{"compound": "rock-salt AgCl", "space_group": "Fm-3m", "method": "PBEsol", "bulk modulus [GPa]": 57, "experiment": "bulk modulus 44.03 GPa (rock salt, single crystal, 300 K, adiabatic, ultrasonic pulse)"}